DFT results

Se2O5 (P2_1/c), F at the O position (FO), 4e (0.21, 0.61, 0.88)
functional: HSE06
(+1/-1) defect level above the top of the valence band: 2.04 eV
(+1/-1) defect level below the bottom of the conduction band: 2.63 eV

bixbyite In2O3, Zr–vacancy defect pair (ZrIn–VIn)
functional: r2SCAN
remark: the host may rearrange around Zr_In–v_In(+1)
(+1/-2) defect level above the top of the valence band: 0.97 eV

BaSi4O9 (P321), Al at the Si position (AlSi), Wyckoff position 1a (0, 0, 0)
functional: r2SCAN with HSE06 band edges
(0/-1) defect level above the top of the valence band: 1.61 eV
(0/-1) defect level below the bottom of the conduction band: 4.85 eV

BaMg3TiN4 (Cm), Al at the Ti position (AlTi)
functional: r2SCAN with HSE06 band edges
remark: further charges may be stable
(0/-1) defect level above the top of the valence band: 0.46 eV
(0/-1) defect level below the bottom of the conduction band: 2.87 eV

monoclinic AlNbO4, O vacancy (VO), Wyckoff position 4i (0.14, 0, 0.03)
functional: DD-RSH-CAM
remark: further charges may be stable
(+2/+1) defect level above the top of the valence band: 4.97 eV
(+2/+1) defect level below the bottom of the conduction band: 1.68 eV
(+1/0) defect level above the top of the valence band: 5.36 eV
(+1/0) defect level below the bottom of the conduction band: 1.29 eV
(0/-1) defect level above the top of the valence band: 5.69 eV
(0/-1) defect level below the bottom of the conduction band: 0.96 eV

Y2MoO3(SeO3)3 (P-1), Y antisite on the Mo site (YMo)
functional: r2SCAN with HSE06 band edges
remark: further charges may be stable
(+2/-1) defect level above the top of the valence band: 1.61 eV
(+2/-1) defect level below the bottom of the conduction band: 2.57 eV
(-1/-3) defect level above the top of the valence band: 2.85 eV
(-1/-3) defect level below the bottom of the conduction band: 1.33 eV

titanite-type CaGe2O5 (C2/c), interstitial H
functional: DD-RSH-CAM
(+1/-1) defect level above the top of the valence band: 5.53 eV
(+1/-1) defect level below the bottom of the conduction band: 0.84 eV

HfI4 (C2/c), Al at the Hf position (AlHf)
functional: HSE06
(+1/0) defect level above the top of the valence band: 0.29 eV
(+1/0) defect level below the bottom of the conduction band: 2.57 eV
(0/-1) defect level above the top of the valence band: 0.91 eV
(0/-1) defect level below the bottom of the conduction band: 1.95 eV

Ba3Sc4O9 (R-3m), Sc self-interstitial (Sc(i))
functional: HSE06
(+3/+2) defect level above the top of the valence band: 4.01 eV
(+3/+2) defect level below the bottom of the conduction band: 0.94 eV
(0/-1) defect level above the top of the valence band: 4.62 eV
(0/-1) defect level below the bottom of the conduction band: 0.34 eV

InSb2S4Cl (C2/m), Te at the Sb position (TeSb), Wyckoff position 4i (0.2, 0, 0.1)
functional: HSE06
(+1/-1) defect level above the top of the valence band: 1.52 eV
(+1/-1) defect level below the bottom of the conduction band: 0.68 eV

Y2SiO5 (P21/c), Mg on Y's site, site 4e at 0.03 0.13 0.23
functional: r2SCAN with HSE06 band edges
remark: further charges may be stable
(0/-1) defect level above the top of the valence band: 1.24 eV
(0/-1) defect level below the bottom of the conduction band: 5.28 eV

La2MgZnTe5 (Cmc2_1), N at the Te position (NTe), Wyckoff position 4a (0, 0.29, 0.02)
functional: HSE06
remark: further charges may be stable
(+1/-1) defect level above the top of the valence band: 0.08 eV
(+1/-1) defect level below the bottom of the conduction band: 1.29 eV

Ga4AlSb5 (R3m), Sb self-interstitial (Sb(i))
functional: r2SCAN+rVV10 with HSE06 band edges
(+1/0) defect level above the top of the valence band: 0.39 eV
(+1/0) defect level below the bottom of the conduction band: 0.57 eV
(0/-1) defect level above the top of the valence band: 0.45 eV
(0/-1) defect level below the bottom of the conduction band: 0.52 eV

YIn3S6 (P21/m), interstitial H
functional: r2SCAN with HSE06 band edges
(+1/0) defect level above the top of the valence band: 1.97 eV
(+1/0) defect level below the bottom of the conduction band: 0.01 eV

KNaLaNbO5 (P4/nmm), N at the O position (NO), crystallographic site 2c, frac. coords. [0.25, 0.25, 0.97]
functional: r2SCAN with HSE06 band edges
(0/-1) defect level above the top of the valence band: 1.82 eV
(0/-1) defect level below the bottom of the conduction band: 3.24 eV

Bi2P4O13 (C2/c), Sn at the Bi position (SnBi)
functional: HSE06
remark: further charges may be stable
(+1/-1) defect level above the top of the valence band: 2.72 eV
(+1/-1) defect level below the bottom of the conduction band: 3.61 eV